Task: estimate the PBE result for MnCoNi₆ (P4/mmm, no. 123).
Answer: magnetic moment 1.1 μB per atom